First-principles data

formula & case & theory & remark & segregation energy at the preferred site with respect to the substitutional position in bulk Ru (negative = exothermic) [eV] \\
\hline
In-doped (112̄4)[11̄00] symmetric tilt GB in hcp Ru & 0.65 nm² per solute atom & DFT-r2SCAN & this method missed its lab check & -1.31 \\